Relaxed structures from a DFT study of these cases:
- N on O's site with added F near the interface of amorphous Al2O3 on amorphous InGaZnO4
- N on O's site near the interface of amorphous Al2O3 on amorphous InGaZnO4

They can include metastable forms and reference structures, such as a clean host or a free molecule. Learned potentials proposed many of the starting structures, and made any amorphous part.

A periodic cell (Al52Ga20In20NO157Zn20, charge +5), relaxed in r2SCAN:
270
Lattice="11 0 0 0 11 0 0 0 25.6374" pbc="T T T"
Ga 8.322 3.739 0.28
O 7.548 9.483 0.262
O 0.277 9.921 0.279
In 2.62 3.919 0.536
Zn 6.948 0.265 0.714
Zn 3.565 0.468 0.681
O 5.675 7.187 0.664
In 9.399 9.095 1.02
Ga 5.725 5.304 1.055
O 9.022 5.277 1.142
In 3.582 7.494 1.133
O 5.845 3.246 1.169
In 10.973 6.135 1.166
O 1.407 7.709 1.192
O 3.875 5.34 1.471
O 9.113 2.621 1.568
Zn 10.994 2.915 1.643
O 0.473 0.992 1.791
O 3.207 2.131 1.764
O 3.287 9.858 1.755
Zn 1.419 9.627 1.873
O 0.976 4.446 2.255
O 5.745 0.277 2.404
O 8.742 10.635 2.439
Ga 5.515 2.114 2.509
O 9.623 7.552 2.523
O 6.418 5.618 2.865
Zn 8.422 5.892 2.902
Ga 10.309 0.364 3.037
O 4.302 7.735 3.16
Zn 8.635 2.958 3.353
Ga 2.759 2.006 3.531
O 0.312 9.757 3.505
In 4.252 9.916 3.594
O 6.973 2.189 3.734
Zn 4.877 4.782 3.789
O 1.004 6.734 3.809
O 4.485 2.772 3.953
Ga 1.384 4.905 4.006
Ga 10.657 7.993 3.978
In 7.343 10.996 4.07
O 9.319 4.471 4.334
Zn 2.834 7.174 4.281
In 6.061 7.402 4.305
O 9.954 1.521 4.429
O 2.913 0.438 4.531
O 1.602 2.991 4.55
O 3.184 5.244 4.627
O 6 9.482 4.612
O 8.005 7.003 4.931
Zn 1.454 10.036 5.046
O 2.947 8.845 5.236
Zn 10.681 3.269 5.31
Ga 5.815 2.55 5.371
O 6.158 4.377 5.461
O 8.674 10.124 5.528
O 10.691 8.223 5.793
O 6.711 1.057 5.907
In 8.177 5.138 5.933
O 0.8 4.874 5.979
O 5.276 6.97 6.232
In 9.776 0.625 6.407
In 2.715 3.945 6.353
Zn 2.931 0.812 6.551
O 4.332 2.466 6.64
In 8.674 8.315 6.591
Zn 0.327 6.579 6.703
O 0.822 10.827 6.718
O 9.898 2.68 7.034
In 3.831 8.177 7.019
Zn 5.537 5.267 7.184
O 9.403 6.373 7.327
O 4.217 10.383 7.442
In 6.422 10.8 7.451
O 2.131 2.363 7.746
O 1.703 7.721 7.68
O 7.348 4.546 7.818
O 3.689 5.173 7.789
O 7.082 8.878 7.927
Ga 0.818 9.376 7.869
O 8.444 0.557 8.088
Ga 4.176 2.232 8.532
In 7.95 2.623 8.518
In 0.269 3.047 8.64
O 10.092 9.209 8.584
O 6.002 1.658 8.684
Zn 8.752 5.52 8.932
O 4.203 8.188 9.153
Ga 3.927 10.076 9.334
O 1.939 9.751 9.378
Ga 3.139 4.953 9.506
O 9.421 3.823 9.625
O 1.322 4.585 9.568
O 3.611 0.875 9.718
O 10.975 1.275 9.691
Zn 2.066 7.713 9.686
In 6.316 8.112 9.728
O 5.76 5.88 9.771
In 9.391 0.025 9.888
O 3.959 3.391 10.021
Zn 1.673 0.581 10.061
O 8.287 7.131 10.079
Ga 9.866 8.108 10.076
O 5.67 10.092 10.321
Zn 6.26 0.984 10.514
O 0.315 7.136 10.465
O 8.088 1.534 10.594
O 6.539 4.047 10.551
N 6.423 5.242 10.69
O 2.969 6.286 10.83
O 9.681 9.511 11.304
In 0.676 5.364 11.43
Ga 3.645 2.306 11.509
O 2.076 1.446 11.742
In 9.182 2.924 11.675
Zn 7.825 6.445 11.92
Ga 4.025 7.419 11.89
O 3.339 9.198 11.914
O 5.863 7.739 12.011
O 5.12 1.229 12.101
O 0.065 3.581 12.247
Zn 4.988 10.252 12.288
O 8.667 4.856 12.477
O 9.985 1.232 12.93
O 4.233 3.469 12.929
Ga 0.856 1.33 13.072
Ga 9.786 9.037 13.1
O 8.296 7.883 13.179
Ga 2.122 9.242 13.31
O 0.531 8.23 13.365
O 3.471 6.914 13.524
Ga 5.584 2.324 13.561
O 7.311 2.791 13.598
O 0.862 5.537 13.571
Zn 3.65 5.021 13.735
Ga 6.602 8.328 13.749
O 6.13 10.12 13.897
Al 8.115 4.277 14.03
O 1.448 10.808 13.968
Al 0.204 3.97 14.092
O 1.206 2.567 14.325
Al 0.66 6.929 14.617
O 9.576 9.959 14.639
O 9.567 3.671 14.82
In 9.378 1.061 14.93
O 3.078 9.144 14.941
O 7.437 5.616 14.951
O 5.243 1.546 15.226
O 5.736 7.612 15.255
Al 3.674 7.482 15.382
O 10.186 7.168 15.538
Al 6.099 10.976 15.496
O 4.161 5.681 15.553
O 1.987 6.76 15.718
Al 2.029 10.412 15.724
O 3.104 3.473 15.862
Al 5.871 5.756 15.918
O 7.73 0.386 16.082
Al 1.482 2.516 16.111
O 0.69 4.286 16.061
Al 8.594 6.52 16.13
Al 9.915 8.93 16.069
Al 2.416 5.076 16.247
O 2.355 1.012 16.303
O 8.237 8.305 16.34
Al 4.604 2.769 16.448
O 0.542 9.605 16.378
O 10.649 1.865 16.464
O 5.873 4.061 16.645
Al 9.907 3.559 16.705
O 5.524 9.806 16.7
Al 6.574 8.321 16.925
O 8.931 5.077 17.103
O 8.172 2.715 17.212
O 6.776 6.455 17.318
O 3.981 7.684 17.31
Al 7.364 4.194 17.618
O 2.771 10.126 17.61
Al 7.894 1.074 17.753
O 4.354 1.945 17.942
Al 4.26 9.332 17.878
O 2.533 5.233 17.971
O 1.585 2.599 18.064
Al 1.024 9.556 18.112
Al 2.673 1.053 18.172
Al 2.803 6.899 18.437
O 10.34 3.488 18.519
O 6.498 0.493 18.644
O 1.419 7.931 18.608
O 10.231 9.066 18.555
O 9.364 0.732 18.673
Al 10.918 1.762 18.666
O 6.758 8.535 18.692
O 0.945 0.204 18.816
Al 1.177 4.293 18.755
O 0.116 5.723 18.89
Al 7.232 6.806 19.139
O 7.505 4.709 19.295
Al 9.47 5.028 19.272
O 8.964 6.821 19.297
Al 10.73 7.415 19.302
Al 5.157 1.498 19.504
O 4.579 9.337 19.654
Al 9.502 10.262 19.662
Al 6.406 9.964 19.842
O 3.391 0.857 19.877
O 3.507 6.736 20.029
O 5.992 6.381 20.33
O 0.482 1.911 20.444
O 1.892 4.245 20.423
O 6.026 2.798 20.464
O 8.025 10.173 20.531
Al 1.003 0.193 20.734
Al 6.18 4.616 20.805
Al 4.888 7.749 20.807
O 5.61 0.348 20.906
O 2.085 9.754 20.854
O 9.801 4.705 20.981
O 0.134 7.454 21.029
Al 3.78 10.447 20.984
Al 2.979 5.47 21.139
O 10.476 10.363 21.083
Al 1.308 2.973 21.532
O 6.248 8.77 21.471
O 4.419 4.567 21.668
Al 6.631 1.663 21.842
Al 1.687 8.176 21.802
Al 0.092 5.774 21.869
O 3.643 8.288 22.041
O 1.859 6.295 22.223
Al 7.631 9.618 22.168
O 8.292 2.345 22.276
O 7.218 4.86 22.31
Al 8.899 4.187 22.427
O 1.019 0.489 22.544
O 2.717 2.45 22.533
O 0.462 3.973 22.68
O 3.896 10.942 22.78
Al 4.165 3.363 22.942
Al 10.636 10.246 22.885
O 7.032 0.109 23.043
O 9.099 9.081 23.019
O 9.811 5.926 23.137
O 5.627 2.384 23.154
Al 2.493 0.846 23.33
O 0.803 8.875 23.303
O 5.053 6.465 23.604
Al 6.606 5.776 23.707
Al 4.155 7.929 23.672
Al 9.303 7.459 23.784
Al 5.38 10.845 23.763
Al 8.712 1.692 23.887
O 10.034 0.535 24.22
O 9.353 3.524 24.242
O 7.603 7.176 24.227
O 5.37 9.142 24.272
Al 0.137 3.934 24.371
O 4.081 3.487 24.718
O 2.855 8.063 24.835
O 2.168 0.514 24.994
Al 5.732 2.639 25.03
Al 1.067 8.404 25.036
O 6.731 4.631 25.108
O 7.51 1.956 25.197
Al 6.553 8.224 25.213
O 5.211 0.809 25.273
O 1.045 5.137 25.273
O 10.299 7.659 25.254
O 0.657 2.585 25.394
Al 0.467 0.75 25.522

A periodic cell (Al52FGa20In20NO157Zn20, charge +4), relaxed in HSE06:
271
Lattice="11 0 0 0 11 0 0 0 25.6374" pbc="T T T"
O 7.552 9.467 0.248
Ga 8.32 3.754 0.273
O 0.248 9.906 0.251
In 2.616 3.926 0.517
Zn 6.899 0.234 0.66
Zn 3.529 0.524 0.671
O 5.68 7.212 0.678
Ga 5.703 5.323 1.048
In 9.39 9.075 1.017
O 9.02 5.285 1.143
In 10.968 6.123 1.136
In 3.571 7.497 1.103
O 5.807 3.234 1.165
O 1.394 7.705 1.159
O 3.853 5.367 1.39
O 9.101 2.645 1.562
Zn 0.003 2.891 1.602
O 0.418 0.961 1.748
O 3.074 2.165 1.735
O 3.287 9.898 1.744
Zn 1.421 9.64 1.827
O 0.936 4.45 2.252
O 5.791 0.286 2.382
Ga 5.663 2.111 2.533
O 9.643 7.543 2.512
O 8.775 10.57 2.484
O 6.395 5.598 2.862
Zn 8.429 5.881 2.912
Ga 10.33 0.329 3.051
O 4.276 7.731 3.119
Zn 8.71 2.92 3.376
Ga 2.789 2.012 3.521
O 0.363 9.743 3.498
In 4.259 9.903 3.564
O 7.048 2.161 3.787
Zn 4.913 4.731 3.847
O 1.043 6.728 3.796
O 4.534 2.724 3.911
Ga 10.704 7.981 3.942
Ga 1.401 4.896 3.99
In 7.361 10.943 4.073
Zn 2.864 7.151 4.288
In 6.03 7.365 4.269
O 10.007 1.492 4.444
O 9.318 4.456 4.365
O 2.938 0.432 4.509
O 1.633 2.992 4.547
O 6.021 9.418 4.492
O 3.2 5.211 4.618
O 7.96 6.965 4.923
Zn 1.486 10.025 5.054
O 2.978 8.834 5.231
Zn 10.709 3.264 5.34
Ga 5.798 2.498 5.391
O 6.159 4.319 5.486
O 8.67 10.15 5.577
O 10.649 8.193 5.748
O 6.537 0.914 5.842
In 8.166 5.121 5.94
O 0.816 4.888 5.953
O 5.222 6.926 6.185
In 9.818 0.615 6.446
In 2.696 3.945 6.371
Zn 3.001 0.805 6.529
In 8.654 8.295 6.544
O 4.311 2.461 6.637
Zn 0.308 6.585 6.692
O 0.826 10.779 6.722
In 3.844 8.184 7.012
O 9.946 2.66 7.053
Zn 5.518 5.248 7.196
O 9.382 6.372 7.309
O 4.227 10.379 7.435
In 6.446 10.802 7.497
O 1.693 7.717 7.678
O 2.134 2.378 7.758
O 7.366 4.526 7.812
O 3.679 5.107 7.833
O 7.095 8.867 7.902
Ga 0.827 9.37 7.918
O 8.437 0.585 8.094
Ga 4.152 2.232 8.542
In 7.968 2.639 8.578
O 10.112 9.215 8.639
O 6.002 1.676 8.667
In 0.274 3.022 8.697
Zn 8.765 5.525 8.937
O 4.261 8.188 9.092
Ga 3.949 10.052 9.32
O 1.973 9.694 9.405
O 0.005 1.172 9.559
Ga 3.12 4.92 9.562
O 3.612 0.844 9.706
O 9.429 3.822 9.657
O 1.309 4.543 9.668
O 5.806 5.888 9.738
Zn 2.052 7.661 9.701
In 6.337 8.107 9.717
In 9.394 0.023 9.902
O 3.942 3.353 10.044
Zn 1.681 0.521 10.073
O 8.3 7.146 10.096
Ga 9.873 8.128 10.142
O 5.696 10.08 10.284
Zn 6.249 0.982 10.494
O 6.516 4.067 10.549
O 0.283 7.079 10.48
O 8.093 1.523 10.593
N 6.435 5.26 10.659
O 3.04 6.323 10.789
O 9.711 9.543 11.347
Ga 3.619 2.249 11.522
In 0.481 5.299 11.466
O 2.017 1.444 11.714
In 9.046 2.872 11.839
Ga 4.054 7.388 11.933
Zn 7.824 6.465 11.957
O 5.887 7.761 12.01
O 3.367 9.166 11.95
O 5.135 1.196 12.076
O 10.961 3.52 12.301
Zn 5.018 10.228 12.291
O 8.608 4.855 12.518
O 9.983 1.155 12.963
O 4.131 3.328 12.955
Ga 0.845 1.34 13.086
O 8.329 7.94 13.174
Ga 9.798 9.107 13.18
Ga 2.14 9.234 13.333
O 0.529 8.272 13.408
Ga 5.621 2.338 13.517
O 7.405 2.69 13.522
O 3.502 6.844 13.544
O 0.602 5.578 13.579
Zn 3.826 4.958 13.805
Ga 6.644 8.345 13.759
F 5.952 4.874 13.936
O 6.165 10.126 13.905
O 1.52 10.832 13.958
Al 7.99 4.313 14.074
Al 0.111 3.974 14.152
O 1.137 2.574 14.352
Al 0.617 6.957 14.65
O 9.585 9.987 14.748
O 9.479 3.609 14.873
In 9.38 1.103 14.962
O 3.1 9.13 14.951
O 7.734 5.71 15.108
O 5.271 1.555 15.188
O 5.789 7.579 15.226
Al 3.672 7.454 15.395
Al 6.128 10.992 15.495
O 4.168 5.711 15.667
Al 5.96 5.704 15.704
O 1.982 6.745 15.685
O 10.262 7.259 15.71
Al 2.074 10.441 15.707
O 3.112 3.483 15.846
O 7.726 0.475 16.101
Al 1.482 2.541 16.12
O 0.675 4.292 16.066
Al 2.45 5.091 16.244
Al 9.94 8.995 16.227
O 2.373 1.041 16.294
Al 8.706 6.577 16.29
Al 4.635 2.785 16.403
O 8.25 8.335 16.443
O 0.607 9.662 16.381
O 10.646 1.873 16.526
O 5.934 4.037 16.544
O 5.557 9.793 16.676
Al 9.885 3.558 16.754
Al 6.555 8.255 16.911
O 8.169 2.796 17.309
O 9.012 5.11 17.255
O 6.759 6.39 17.323
O 3.961 7.725 17.312
Al 7.338 4.314 17.605
O 2.825 10.18 17.621
Al 7.889 1.138 17.771
O 4.39 1.98 17.915
Al 4.3 9.351 17.869
O 2.505 5.257 17.97
Al 2.711 1.09 18.147
O 1.614 2.611 18.062
Al 1.088 9.593 18.092
Al 2.795 6.92 18.421
O 10.222 9.095 18.448
O 6.502 0.504 18.646
Al 10.939 1.768 18.638
O 10.393 3.503 18.551
O 1.419 7.969 18.616
O 9.363 0.755 18.672
O 6.667 8.499 18.69
O 0.953 0.21 18.818
Al 1.169 4.305 18.75
O 0.131 5.755 18.937
Al 7.199 6.786 19.141
Al 9.468 5.063 19.227
O 7.458 4.765 19.314
O 8.95 6.869 19.262
Al 10.726 7.446 19.279
Al 5.173 1.527 19.484
Al 9.505 10.27 19.615
O 4.563 9.373 19.66
Al 6.395 9.967 19.827
O 3.417 0.905 19.854
O 3.505 6.747 20.01
O 0.488 1.908 20.435
O 1.9 4.241 20.413
O 5.983 6.41 20.381
O 6.017 2.824 20.467
O 8.03 10.131 20.485
Al 0.989 0.197 20.721
Al 6.173 4.642 20.813
Al 4.87 7.778 20.791
O 5.619 0.377 20.898
O 2.102 9.785 20.86
O 9.759 4.745 20.952
O 0.109 7.506 21.009
O 10.47 10.347 21.046
Al 3.786 10.504 20.951
Al 2.968 5.484 21.117
Al 1.297 2.983 21.514
O 6.216 8.814 21.472
O 4.399 4.584 21.684
Al 6.622 1.69 21.83
Al 0.056 5.804 21.813
Al 1.679 8.188 21.783
O 3.62 8.249 22.041
Al 7.623 9.634 22.137
O 1.816 6.298 22.175
O 8.281 2.361 22.264
O 7.204 4.861 22.328
Al 8.898 4.207 22.412
O 0.99 0.48 22.532
O 2.689 2.452 22.535
O 0.407 3.965 22.644
O 3.883 10.954 22.754
Al 4.147 3.357 22.932
Al 10.617 10.238 22.856
O 7.035 0.123 23.024
O 9.082 9.084 22.993
O 5.609 2.379 23.146
O 9.8 5.942 23.107
Al 2.465 0.837 23.311
O 0.785 8.872 23.286
Al 6.599 5.777 23.719
O 5.056 6.486 23.664
Al 4.15 7.941 23.667
Al 5.371 10.861 23.724
Al 9.293 7.467 23.762
Al 8.688 1.699 23.87
O 10.001 0.528 24.189
O 9.329 3.539 24.233
O 7.601 7.178 24.217
Al 0.12 3.913 24.34
O 5.366 9.161 24.257
O 4.069 3.476 24.704
O 2.845 8.081 24.823
O 2.139 0.497 24.97
Al 5.715 2.632 25.026
Al 1.049 8.404 25.016
O 6.721 4.644 25.131
O 5.189 0.807 25.246
O 7.492 1.962 25.184
O 10.286 7.652 25.234
Al 6.54 8.221 25.191
O 1.029 5.097 25.261
O 0.615 2.558 25.351
Al 0.431 0.733 25.486

A periodic cell (Al52FGa20In20NO157Zn20, charge +1, net moment 1 μB), relaxed in HSE06:
271
Lattice="11 0 0 0 11 0 0 0 25.6374" pbc="T T T"
O 7.56 9.459 0.235
O 0.249 9.903 0.233
Ga 8.292 3.753 0.291
In 2.585 3.97 0.461
Zn 6.887 0.229 0.609
O 5.684 7.201 0.644
Zn 3.525 0.547 0.655
In 9.395 9.064 1.047
Ga 5.686 5.319 1.058
O 8.962 5.327 1.082
In 10.932 6.132 1.123
In 3.569 7.517 1.068
O 1.379 7.702 1.12
O 5.829 3.233 1.153
O 3.833 5.399 1.294
O 3.067 2.224 1.61
O 9.096 2.684 1.591
Zn 0.007 2.905 1.597
O 3.339 9.809 1.581
O 0.402 0.97 1.716
Zn 1.46 9.633 1.807
O 0.911 4.512 2.182
O 5.824 0.279 2.318
Ga 5.814 2.108 2.534
O 9.672 7.533 2.538
O 8.833 10.543 2.505
O 6.392 5.583 2.853
Zn 8.456 5.802 2.937
Ga 10.396 0.297 3.069
O 4.302 7.712 3.09
Ga 2.867 2.037 3.404
In 4.305 9.896 3.438
Zn 8.852 2.874 3.485
O 0.44 9.735 3.5
O 7.172 2.06 3.776
O 1.098 6.752 3.777
O 4.62 2.689 3.856
Ga 1.397 4.904 3.949
Zn 5.024 4.688 3.967
Ga 10.756 7.997 3.964
O 2.951 0.374 4.124
In 7.396 10.901 4.092
O 1.67 3.039 4.316
O 9.317 4.536 4.279
Zn 2.905 7.165 4.316
In 6.026 7.332 4.295
O 6.032 9.393 4.44
O 10.125 1.442 4.483
O 3.255 5.218 4.582
O 7.908 6.919 5.006
Zn 1.657 10.207 5.011
O 3.053 8.884 5.173
Ga 5.747 2.42 5.448
O 6.217 4.21 5.518
Zn 0.125 2.971 5.581
O 8.696 10.058 5.551
O 10.642 8.162 5.768
O 6.607 0.892 5.878
O 0.892 4.902 5.888
In 8.216 5.015 5.944
O 5.168 6.856 6.217
In 2.832 4.051 6.355
In 9.799 0.508 6.463
O 4.19 2.33 6.563
In 8.638 8.222 6.594
Zn 0.314 6.555 6.656
O 0.865 10.741 6.719
In 4.008 8.373 6.939
O 9.768 2.572 7.026
Zn 2.787 0.956 7.094
O 1.53 2.486 7.056
O 9.41 6.307 7.307
O 4.251 10.474 7.395
Zn 5.689 5.457 7.545
O 1.836 7.69 7.569
In 6.452 10.829 7.582
O 7.454 4.458 7.846
O 6.997 8.823 7.869
Ga 0.89 9.275 7.86
O 4.048 4.505 7.99
O 8.472 0.426 8.138
In 8.114 2.549 8.512
Ga 4.485 2.717 8.486
O 6.113 1.786 8.618
In 0.275 2.866 8.658
O 10.243 9.069 8.669
Zn 8.71 5.526 8.985
O 4.271 8.365 9.049
O 3.287 1.307 9.187
O 2.035 9.797 9.315
Ga 3.873 10.339 9.256
Zn 2.511 7.562 9.492
O 9.578 3.791 9.58
O 6.1 6.097 9.622
O 10.869 1.119 9.707
In 6.305 8.216 9.801
O 1.727 3.696 9.861
In 9.278 10.854 10.027
Ga 10.305 8.004 10.207
Zn 1.497 0.354 10.253
O 4.646 3.36 10.334
O 8.831 6.928 10.297
O 5.391 10.454 10.28
O 0.832 6.997 10.35
Zn 6.156 1.324 10.602
O 8.103 1.613 10.59
Ga 4.913 5.147 10.632
F 7.787 9.52 10.587
O 3.483 6.361 10.87
Ga 2.968 2.769 11.001
In 1.353 5.221 11.215
O 10.293 9.459 11.413
In 9.364 2.972 11.575
O 2.123 1.315 11.756
Zn 8.246 6.361 12.017
O 5.881 7.963 12.014
O 3.327 9.367 12.025
Ga 4.087 7.646 12.07
O 5.197 1.446 12.274
O 2.776 4.113 12.275
O 10.864 4.268 12.284
Zn 4.921 10.531 12.341
O 8.144 4.53 12.368
O 5.405 5.187 12.608
O 10.122 1.412 12.877
Ga 0.968 1.265 13.177
O 8.389 7.878 13.208
Ga 9.919 8.995 13.161
Ga 2.178 9.09 13.456
O 3.223 7.241 13.612
O 0.553 8.099 13.593
Ga 5.809 2.406 13.664
N 5.548 4.399 13.678
Zn 3.252 5.176 13.72
Ga 6.67 8.392 13.707
O 6.153 10.149 13.934
O 7.636 2.47 14.018
Al 0.212 4.065 13.988
O 1.392 10.708 14.012
Al 8.117 4.179 14.079
O 1.247 5.419 14.349
O 1.11 2.631 14.351
O 9.529 10.01 14.618
In 9.209 1.137 14.819
O 9.678 3.972 14.853
O 7.548 5.595 14.97
Al 0.682 6.97 14.979
O 5.703 7.532 15.138
O 3.087 9.238 15.119
O 5.222 1.554 15.257
Al 5.767 5.561 15.451
O 3.98 5.737 15.487
Al 3.654 7.551 15.478
Al 6.089 10.981 15.524
O 10.131 7.22 15.734
Al 1.928 10.424 15.768
O 3 3.456 15.895
O 7.71 0.363 16.141
O 1.977 6.974 16.141
Al 9.771 8.999 16.102
Al 1.36 2.526 16.173
Al 2.325 5.097 16.22
Al 8.511 6.53 16.215
O 2.24 1.018 16.328
O 8.096 8.327 16.31
O 10.499 1.896 16.36
Al 4.51 2.76 16.43
O 0.44 9.634 16.419
O 5.766 4.062 16.528
O 0.659 4.235 16.575
Al 9.85 3.578 16.748
O 5.476 9.789 16.68
Al 6.404 8.196 16.879
O 8.045 2.799 17.212
O 8.915 5.099 17.206
O 6.755 6.366 17.26
O 4.077 7.723 17.344
Al 7.231 4.335 17.535
Al 7.842 1.142 17.744
O 2.694 10.148 17.677
O 4.279 1.937 17.942
Al 4.22 9.388 17.866
O 2.569 5.216 17.971
Al 0.935 9.552 18.137
Al 2.603 1.043 18.192
O 1.485 2.495 18.153
Al 2.723 6.923 18.297
O 10.132 9.061 18.548
O 6.447 0.506 18.636
O 10.224 3.44 18.589
Al 1.089 4.306 18.554
O 9.29 0.772 18.705
O 1.349 7.952 18.66
O 6.642 8.482 18.661
Al 10.85 1.772 18.789
O 0.823 0.163 18.891
O 0.044 5.727 18.887
Al 7.146 6.771 19.102
Al 9.389 5.019 19.216
O 7.371 4.726 19.269
O 8.878 6.818 19.295
Al 10.643 7.406 19.289
Al 5.103 1.493 19.487
O 4.522 9.377 19.641
Al 9.453 10.28 19.648
Al 6.351 9.95 19.798
O 3.336 0.86 19.89
O 3.443 6.777 19.934
O 1.81 4.237 20.316
O 5.921 6.387 20.332
O 0.403 1.872 20.535
O 5.962 2.793 20.452
O 7.967 10.141 20.49
Al 4.814 7.757 20.734
Al 0.93 0.158 20.774
Al 6.113 4.621 20.763
O 5.565 0.351 20.892
O 9.698 4.718 20.95
O 2.033 9.743 20.868
Al 2.906 5.47 20.984
O 0.031 7.464 21.019
Al 3.725 10.445 20.969
O 10.39 10.35 21.101
O 6.176 8.777 21.439
Al 1.278 3.017 21.469
O 4.33 4.566 21.597
Al 6.577 1.664 21.813
Al 0.017 5.766 21.799
Al 1.623 8.146 21.759
O 3.597 8.265 22.003
O 1.798 6.278 22.105
Al 7.565 9.609 22.127
O 8.236 2.342 22.249
O 7.142 4.849 22.29
Al 8.826 4.194 22.396
O 2.654 2.446 22.497
O 0.967 0.411 22.576
O 0.41 3.989 22.621
O 3.84 10.94 22.758
Al 4.114 3.367 22.885
Al 10.565 10.207 22.89
O 6.98 0.102 23.006
O 9.021 9.065 22.998
O 5.578 2.391 23.115
O 9.764 5.919 23.105
Al 2.437 0.848 23.309
O 0.722 8.815 23.275
O 5.008 6.456 23.601
Al 4.129 7.924 23.625
Al 6.552 5.762 23.696
Al 5.332 10.844 23.714
Al 9.263 7.449 23.757
Al 8.674 1.712 23.861
O 9.956 0.515 24.192
O 9.288 3.534 24.197
O 7.562 7.158 24.184
O 5.353 9.138 24.234
Al 0.074 3.93 24.31
O 4.046 3.492 24.654
O 2.819 8.057 24.767
O 2.121 0.529 24.968
Al 5.695 2.659 24.999
Al 1.029 8.385 25.005
O 6.681 4.618 25.091
O 5.174 0.817 25.208
O 7.478 1.958 25.171
O 0.986 5.122 25.206
O 10.244 7.655 25.232
Al 6.542 8.22 25.179
O 0.553 2.566 25.312
Al 0.411 0.739 25.481
